compound; symmetry; system; functional; remark; ¹¹⁹Sn isotropic hyperfine parameter [MHz]; anisotropic part (A∥ − a)/2 of the ¹¹⁹Sn hyperfine interaction [MHz]
cassiterite (stannic oxide); -; Zn_Sn-N_O pair, charge 0, spin 1/2, about C1 symmetry, nucleus: Sn with 6 O at 2.00 to 2.09 Å, 4.67 Å from the atom with the most spin; r2SCAN on HSE06 geometries; the isotropic part lacks core polarization; 20.5; -0.35
hexagonal gallium(III) nitride; -; Sn_Ga-Fe_Ga pair, charge +1, spin 5/2, about Cs symmetry, nucleus: Sn with 4 N at 2.03 to 2.04 Å, part of the defect, 3.24 Å from the atom with the most spin; DD-PBE0 on HSE06 geometries; the isotropic part lacks core polarization; -22.4; -2.32
monoclinic hafnia; P21/c; Sn_Hf-C_O pair, charge -1, spin 1/2, on the O site with 4 Hf at a mean 2.20 Å, about C1 symmetry, nucleus: Sn with 5 O at 2.05 to 2.34 Å and 1 C at 2.06 Å, part of the defect, 2.06 Å from the atom with the most spin; r2SCAN on HSE06 geometries; "this charge is never the stable one; the isotropic part lacks core polarization"; 606; -8.69
HfSiO4; I41/amd; Sn on Hf's site, charge -1, spin 1/2, about D2d symmetry, nucleus: Sn with 8 O at 2.20 to 2.40 Å, part of the defect and with the most spin; DD-PBE0 on HSE06 geometries; "this charge is never the stable one; the isotropic part lacks core polarization"; -33046; -7.47
zincblende gallium(III) arsenide; -; Sn_Ga-O_As pair, charge +1, spin 1/2, about C3v symmetry, nucleus: Sn with 3 As at 2.61 Å and 1 O at 2.97 Å, part of the defect and with the most spin; PBEsol on HSE06 geometries; "this charge is never the stable one; the isotropic part lacks core polarization"; -3699; -249
alpha-quartz silicon dioxide; P3221; Sn_Si-Sn_Si pair, charge -1, spin 1/2, about C1 symmetry, nucleus: Sn with 4 O at 1.94 to 2.03 Å, part of the defect, 2.03 Å from the atom with the most spin; PBEsol on HSE06 geometries; "a lower, rearranged state exists; the isotropic part lacks core polarization"; -4876; -89.8